Computed values

| formula | space group | system | method | remark | result |
|---|---|---|---|---|---|
| Ru(0001) with no preadsorbed species | - | band of the umbrella of CH3 bonded to Si (one mode per cell) at the reacting site before the step Cl* + SiMe3* → SiMe3Cl (earlier: SiMe3Cl dissociates at its bond to Cl), supercell cross-section 1.0 nm² | rev-vdW-DF2 | such values missed their lab check in r2SCAN+rVV10 | harmonic wavenumber 1208 cm^-1 |
| electron-attachment-induced fragmentation of vapor-phase HfOI2 into HfI2⁻ and neutral O | - | - | ωB97M-V//ωB97X-D3(BJ) | not checked against measurements | minimum energy thermochemically required for the reaction at 0 K 5.85 eV |
| alpha-quartz SiO2 | P3221, trigonal | Cr(Si), best-case growth conditions for incorporation, μ_Cr = -4.49 eV and μ_Si = -6.86 eV with the elemental standard states as zero | r²SCAN with HSE06 band edges | an unsure finite-size correction; not checked against measurements | E_f(q = +2, EF = E_VBM) -1.34 eV; E_f(q = -2, EF = E_VBM) 14.02 eV |
| InGaZnO4 (amorphous, low density, 5.53 g/cm³) | - | O atom (bonded to 1 In, 1 Ga and 1 Zn at 1.80 to 2.17 Å), sample 4, generated by quenching, no defect introduced | LAK on r²SCAN geometries | such values missed their lab check; a learned potential made the glass | ¹⁷O quadrupolar coupling constant C_Q 4.45 MHz |
| bare (110)-oriented molybdenum surface | - | C atom (bonded to 2 H and 2 C; one of 2 alike) of intact adsorbed 3-hexyne, coverage = 0.89/nm2 | r²SCAN ΔSCF on r²SCAN+rVV10 geometries | its lab check passed, but had no case like this | C 1s binding energy (referenced to the Fermi level, calibrated to one measured line) 284.88 eV |
| SiHCH3(a) → CH3(a) + SiH(a) on the tungsten (110) surface | - | - | RPBE//rev-vdW-DF2 | - | intrinsic activation energy of the surface step, from the adsorbed reactant 1.24 eV |
| rearranged form of bare β-Si3N4(0001), after replacing 2 N by 3 O at 0.7 places per nm² | - | reaction 2 N(surface) + 3 H2O(g) → 3 O(surface) + 2 NH3(g), 1.50 nm^2 surface supercell | HSE06//r²SCAN+rVV10 | not checked against measurements; its edge-sharing tetrahedra may be unusually reactive | average ΔE of reaction over the coverage range from zero to the present coverage -4.50 eV |
| decomposition of surface-bound CH3CNCH to surface-bound CH2CNCH and hydrogen adatom on Ir(111) | - | - | RPBE//rev-vdW-DF2 | - | intrinsic activation energy of the surface step, from the adsorbed reactant 0.73 eV |
| the reaction HCHO* → HCO* + H* on Co/Si-terminated CoSi2(110) | - | - | harmonic transition-state theory on rev-vdW-DF2 | this method missed its lab check on barriers | lg(k_fwd/s⁻¹) at 200 °C 5.3; lg(k_fwd/s⁻¹) at 300 °C 6.7; lg(k_fwd/s⁻¹) at 400 °C 7.7; log10(k_rev/s⁻¹) at 300 °C, per site at unit coverages 11.2; log10 of the reaction probability per gas-surface collision at 300 °C 0.0 |
| free-standing (100) slab of antipolar orthorhombic (Pbca) ZrO2 with 6 cation layers | - | indexed using lattice parameters 10.1, 5.3 and 5.1 Å, applied biaxial strain of +1.5%, nothing adsorbed | one-shot HSE06 on r²SCAN+rVV10 orbitals and geometries | not checked against measurements; the k-mesh can miss a band edge | E_vac − E_CBM(bulk) averaged over both faces 3.12 eV |
| the reaction CuCl* + Si* → Cu* + SiCl* on Cu(111) | - | - | r²SCAN+rVV10//rev-vdW-DF2 | the same calculation in rev-vdW-DF2 missed its lab check; the saddle is only one stage's, and another may be higher; a lower minimum lies just before the saddle; DFT didn't follow the whole path; the top lies below the separated reactants or products | Ea relative to separately adsorbed reactants -0.01 eV |
| InCl3/Rh(111), clean surface | - | coverage 1.01 per nm², reacted: split into InCl (on Rh) and 2 × Cl (on Rh), 2 In-Cl bonds opened | vdW-DF2 | the same calculation in r2SCAN+rVV10 missed its lab check; counts from the monomer, though the vapour can be largely dimers; other products may be lower | reactive chemisorption energy, gas-phase reference (negative = exothermic) -2.67 eV |
| AlN | P63mc | ordered alloy with Ge on 1 of 8 Al sites, wurtzite structure, neutral Al7GeN8 cell of symmetry P3m1, in tension along [0001], other stresses relaxed | RPBE | - | σ_true (tension, ε = 13.1%) 26.1 GPa; σ_true (tension, ε = 13.8%) 25.8 GPa; σ_true (tension, ε = 14.1%) 25.7 GPa |
| ZrO2 with the monoclinic P21/c structure and 18.8% cationic substitution by Sn | - | σ = 0, single SQS configuration, Zr26Sn6O64 | r²SCAN+rVV10 | - | lattice angle β 98.2 °; volume per cation site 35.24 Å³ |
| the reaction MoO2I2* → MoO2I* + I* on Si-terminated Mo3Si(110) | - | - | optB88-vdW//rev-vdW-DF2 | the same calculation in rev-vdW-DF2 missed its lab check; it probably has a faster way to split | intrinsic activation energy of the surface step, from the adsorbed reactant 0.53 eV; apparent activation energy relative to the gas-phase reactant -3.33 eV |
| C | Fd-3m | vacancy of C, net spin 0 μB at charge 0 and 1 μB at charge -1, in a metastable form at charge -1 | DD-r²SCAN | the spin is unsure; may be a broken-symmetry spin state; such values missed their lab check | vertical emission energy for radiative capture of an electron by the defect in charge state 0 2.72 eV; vertical optical ionization energy, electron to the conduction band, initial charge state -1 2.97 eV; vertical emission energy for recombination of a valence band hole with the defect in charge state -1 2.62 eV; vertical hole photoionization energy of the defect in charge state 0 2.86 eV |